Formula & Space group & Case & Functional & Remark & Result \\
\hline
TiSi(201) surface & Pnma & outer planes as cut: Ti/Ti/TiSi/Si at depths of 0.0/0.1/0.7/1.3 Å, axes: 6.5 × 3.6 × 5.0 Å & rev-vdW-DF2 & not checked against measurements & surface energy per unit area (at mid-range chemical potentials) 2.83 J/m^2; surface energy per unit area (Si-poor limit) 2.75 J/m^2; surface energy per unit area (Si-rich limit) 2.91 J/m^2 \\
gaseous SeEt2 & - & name: diethylselenium & ωB97M-V//ωB97X-D3(BJ) & - & energy of the optimised cation relative to the vertically ionised molecule -0.07 eV \\
monoclinic HfO2 & P21/c & Au_Hf, charge -2, spin 1/2, about C1 symmetry, nucleus: Au with 4 O at 2.06 to 2.23 Å, part of the defect and with the most spin & r2SCAN on HSE06 geometries & transition-metal guests' couplings missed their lab check; the orbital term is left out, and may be large & A_iso(¹⁹⁷Au) -191 MHz; dipolar part T of the ¹⁹⁷Au hyperfine coupling (A∥ = a_iso + 2T) -24.2 MHz \\
breakdown of Co(CH2CHCH2)(CO) already adsorbed on cobalt (0001) into Co(CH2CHCH2)* and CO* & - & - & harmonic transition-state theory on optB88-vdW//rev-vdW-DF2 & the same calculation in rev-vdW-DF2 missed its lab check on barriers & 200 °C forward rate constant, log10(k/s⁻¹) 11.5; 300 °C forward rate constant, log10(k/s⁻¹) 11.6; 400 °C forward rate constant, log10(k/s⁻¹) 11.8; log10 kb (s⁻¹ per site, unit coverages) at 300 °C 12.3 \\